{"compound": "AgNi4La", "space_group": "F-43m, No. 216", "method": "DFT-r2SCAN", "bulk modulus [GPa]": 133}
{"compound": "Ti2V4Pd3", "space_group": "Fmm2", "system": "+4.5% shear strain between [010] and [001]", "method": "DFT-HSE06", "density of electronic states g(E) within roughly 0.2 eV on either side of the Fermi level [states/eV per atom]": 0.719, "strain energy per atom [meV atom⁻¹]": 7.757, "shearing stress (τ) [GPa]": 3.626}
{"compound": "C7H5NO5", "space_group": "P-1, No. 2", "system": "(001) in-plane biaxial strain of -1.5%", "method": "r2SCAN+D3(BJ)-ATM", "calculated Eg [eV]": 2.67}
{"compound": "Pt2Ge3", "space_group": "P63/mmc", "method": "DFT-r2SCAN", "density of electronic states g(E) within roughly 0.2 eV on either side of the Fermi level [states/eV per atom]": 0.344}
{"compound": "NbTi3Si2", "space_group": "Fmm2, No. 42", "method": "DFT-r2SCAN", "density of electronic states g(E) within roughly 0.2 eV on either side of the Fermi level [states/eV per atom]": 0.524}
{"compound": "Zr3Ti3Sn2Ga", "space_group": "P-62m", "method": "DFT-PBEsol", "remark": "without LO-TO splitting", "highest optical phonon frequency at Γ [cm⁻¹]": 293}
{"compound": "SiPd2", "space_group": "I4/mmm, No. 139", "system": "under +2.25% shear between [100] and [001]", "method": "SCAN+rVV10", "remark": "doubtful", "average vF [10⁵ m/s]": 8.377}
{"compound": "Al4V", "space_group": "Im-3m, No. 229", "method": "DFT-r2SCAN", "maximum spin magnetic moment on a single atom [Bohr magnetons]": 0.812, "Poisson's ratio from the Hill-averaged bulk and shear moduli": 0.250, "vL (polycrystal) [km s⁻¹]": 7.330, "S-wave velocity of the polycrystalline material [km s⁻¹]": 4.234, "Debye temperature ΘD from the average sound velocity [K]": 516.7}
{"compound": "MnGe2", "space_group": "C2/m", "method": "HSEsol", "density of electronic states g(E) within roughly 0.2 eV on either side of the Fermi level [states/eV per atom]": 0.192, "spin polarization P close to the Fermi level [%]": -78.01, "maximum spin magnetic moment on a single atom [Bohr magnetons]": 1.448}
{"compound": "RhAuBaP2", "space_group": "I-4m2, No. 119", "method": "DFT-r2SCAN", "calculated Eg [eV]": 0.00}
{"compound": "Mg6SnSiNF", "space_group": "F-43m", "method": "DFT-r2SCAN", "volume per atom [Å³/atom]": 16.4}
{"compound": "Ru2As3P", "space_group": "Pm, No. 6", "system": "(001) in-plane biaxial strain of -1.2%", "method": "PET-OMAD-S (machine-learned potential)", "strain energy per atom [meV atom⁻¹]": 4.682, "average of the two in-plane principal stresses (tension taken as positive) [GPa]": -4.034}
{"compound": "AlAsSiS", "space_group": "P3m1", "system": "-0.5% biaxial strain in the (0001) plane", "method": "HSE06+BSE", "reflectance R at λ = 589 nm [%]": 26.64, "optical constant n at 589 nm": 3.134}
{"compound": "MnFe3Co3", "space_group": "Fmm2", "method": "DFT-PBEsol", "enthalpy of formation [eV atom⁻¹]": 0.05}
{"compound": "PbCu2BeSe4", "space_group": "Ama2, No. 40", "method": "DFT-r2SCAN", "enthalpy of formation [eV atom⁻¹]": -0.40}
{"compound": "La2ScGaO6", "space_group": "C2/m", "method": "G0W0+BSE", "RI at 589 nm (incl. excitons)": 2.204}
{"compound": "CaPd5AlGa", "space_group": "Fmm2", "method": "OFR2", "density of electronic states g(E) within roughly 0.4 eV on either side of the Fermi level [states/eV per atom]": 0.340}
{"compound": "BiTiBaNaO6", "space_group": "F-43m, No. 216", "system": "(001) biaxial strain, ε∥ = +1%, ε⊥ = 0", "method": "SCAN+rVV10", "strain energy per atom [meV atom⁻¹]": 2.764, "average of the two in-plane principal stresses (tension taken as positive) [GPa]": 3.753}
{"compound": "BaSeP2O8", "space_group": "C2/m, No. 12", "method": "AM05", "calculated Eg (direct) [eV]": 3.251}
{"compound": "PtSn2VS8", "space_group": "P-3m1, No. 164", "method": "DFT-HSE06", "net magnetization [μB per atom]": 0.08}
{"compound": "Hf3TaCu4", "space_group": "P4/mmm", "method": "MACE-MPA-0 (machine-learned potential)", "lowest ω_opt(Γ) (< 0 if imaginary) [cm⁻¹]": 56.34}
{"compound": "Bi8NiZnRh2", "space_group": "I4/mmm, No. 139", "method": "HSE03", "volume per atom [Å³/atom]": 25.3}
{"compound": "CaSbAsO6", "space_group": "P-31m, No. 162", "system": "in the SrSbAsO6 lattice", "method": "DFT-PBEsol", "remark": "doubtful: two programs disagree under PBEsol", "direction-averaged hole mass mh (harmonic mean) [m₀]": 5.131}
{"compound": "Ir4MnNb5", "space_group": "P4/mmm, No. 123", "method": "DFT-PBEsol", "calculated Eg [eV]": 0.00}